| Compound | Space group | Functional | Result | lab value |
|---|---|---|---|---|
| scandium aluminate | R3c | MACE-MPA-0 (machine-learned potential) | Voigt–Reuss–Hill shear modulus 102.8 GPa; aggregate Young's modulus Y (VRH) 259.0 GPa; highest Gamma-point phonon wavenumber of the calculated cell 693.8 cm^-1; mixing energy relative to Sc₂O₃ and Al₂O₃ in the R3̄c structure 28.95 meV atom⁻¹; ν_H 0.260; longitudinal wave velocity of the polycrystalline aggregate 8.927 km s⁻¹ | ScAlO3 (perovskite, Pnma): shear modulus 140 GPa (isotropic aggregate), longitudinal speed of sound 10.08 km/s (isotropic aggregate value) |
| CdPSe₃ | R3̄ | optB88-vdW | Voigt–Reuss–Hill shear modulus 16.31 GPa; aggregate Young's modulus Y (VRH) 41.96 GPa; second-order elastic constant C11 79.35 GPa; second-order elastic constant C12 29.94 GPa; second-order elastic constant C13 15.83 GPa; second-order elastic constant C33 37.84 GPa | - |
| ScInAlN₃ | P3m1 | PET-OMAD-S (machine-learned potential) | Voigt–Reuss–Hill shear modulus 120.4 GPa; aggregate Young's modulus Y (VRH) 303.2 GPa; second-order elastic constant C11 389.7 GPa; second-order elastic constant C12 135.9 GPa; second-order elastic constant C13 102.0 GPa; second-order elastic constant C33 431.9 GPa | - |
| CsRbSnCl₆ | F4̄3m | DFT (PBE) | Voigt–Reuss–Hill shear modulus 4.57 GPa; aggregate Young's modulus Y (VRH) 11.73 GPa; highest Gamma-point phonon wavenumber of the calculated cell 285.7 cm^-1; mixing energy relative to Cs₂SnCl₆ and Rb₂SnCl₆ in the Fm3̄m structure 1.853 meV atom⁻¹; ν_H 0.283; longitudinal wave velocity of the polycrystalline aggregate 2.219 km s⁻¹ | - |
| YScN2 | P4/mmm | DFT (PBE) | Voigt–Reuss–Hill shear modulus 133.3 GPa; aggregate Young's modulus Y (VRH) 318.9 GPa; second-order elastic constant C11 353.4 GPa; second-order elastic constant C12 78.41 GPa; second-order elastic constant C13 91.02 GPa; second-order elastic constant C33 349.2 GPa | - |
| potassium bismuthate | R3̄ | DFT (PBE) | Voigt–Reuss–Hill shear modulus 22.98 GPa; aggregate Young's modulus Y (VRH) 60.04 GPa; second-order elastic constant C11 118.2 GPa; second-order elastic constant C12 60.26 GPa; second-order elastic constant C13 21.12 GPa; second-order elastic constant C33 63.69 GPa | - |
| ordered In₀.₂₅Ga₀.₇₅Sb₀.₂₅P₀.₇₅ | R3m | MACE-MPA-0 (machine-learned potential) | Voigt–Reuss–Hill shear modulus 33.27 GPa; aggregate Young's modulus Y (VRH) 85.50 GPa; highest Gamma-point phonon wavenumber of the calculated cell 331.4 cm^-1; mixing energy relative to In₄SbP₃ and Ga₄SbP₃ in the P4̄3m structure 13.82 meV atom⁻¹; ν_H 0.285; Vickers hardness (empirical model) 5.024 GPa | - |
| TaSiC₂ | P3m1 | PET-OMAD-S (machine-learned potential) | Voigt–Reuss–Hill shear modulus 82.40 GPa; aggregate Young's modulus Y (VRH) 218.3 GPa; second-order elastic constant C11 353.3 GPa; second-order elastic constant C12 114.4 GPa; second-order elastic constant C13 139.5 GPa; second-order elastic constant C33 380.9 GPa | - |
| Ga₂AlBi₃ | I4̄m2 | DFT (PBEsol) | Voigt–Reuss–Hill shear modulus 21.06 GPa; aggregate Young's modulus Y (VRH) 54.33 GPa; second-order elastic constant C11 73.97 GPa; second-order elastic constant C12 22.30 GPa; second-order elastic constant C13 33.19 GPa; second-order elastic constant C33 62.42 GPa | - |
| TiMoN₂ | P3̄m1 | MACE-MPA-0 (machine-learned potential) | Voigt–Reuss–Hill shear modulus 164.7 GPa; aggregate Young's modulus Y (VRH) 428.7 GPa; second-order elastic constant C11 578.6 GPa; second-order elastic constant C12 233.1 GPa; second-order elastic constant C13 230.6 GPa; second-order elastic constant C33 709.4 GPa | - |
| MnCoPtNi | Imma | SevenNet-0 (machine-learned potential) | Voigt–Reuss–Hill shear modulus 68.13 GPa; aggregate Young's modulus Y (VRH) 178.8 GPa; highest Gamma-point phonon wavenumber of the calculated cell 257.4 cm^-1; mixing energy relative to Co₂PtNi and Mn₂PtNi in the Cmmm structure -8.476 meV atom⁻¹ | - |
| Zr₄PtPd₃SiGe₃ | Pm | PET-OMat-S (machine-learned potential) | Voigt–Reuss–Hill shear modulus 74.70 GPa; aggregate Young's modulus Y (VRH) 192.6 GPa; highest Gamma-point phonon wavenumber of the calculated cell 335.2 cm^-1; mixing energy relative to Zr₄PtPd₃Si₄ and Zr₄PtPd₃Ge₄ in the Pm structure 0.087 meV atom⁻¹ | - |
| scandium tantalate | Pc | DFT-LDA | Voigt–Reuss–Hill shear modulus 105.6 GPa; aggregate Young's modulus Y (VRH) 268.3 GPa | - |
| Ti₆CN₅ | P2/m | PET-MAD-S 1.6 (machine-learned potential) | Voigt–Reuss–Hill shear modulus 159.4 GPa; aggregate Young's modulus Y (VRH) 394.2 GPa | - |
| ordered MgSi₀.₅Ge₀.₅O₃ | Cm | rigid-ion Morse (force field) | Voigt–Reuss–Hill shear modulus 71.17 GPa; aggregate Young's modulus Y (VRH) 181.2 GPa; highest Gamma-point phonon wavenumber of the calculated cell 917.2 cm^-1; mixing energy relative to MgSiO₃ and MgGeO₃ in the C2/m structure 11.23 meV atom⁻¹; ν_H 0.273; longitudinal wave velocity of the polycrystalline aggregate 7.726 km s⁻¹ | - |
| NaLaZrTiO₆ | P2/m | DFT (PBE) | Voigt–Reuss–Hill shear modulus 94.35 GPa; aggregate Young's modulus Y (VRH) 235.5 GPa; highest Gamma-point phonon wavenumber of the calculated cell 765.1 cm^-1 | - |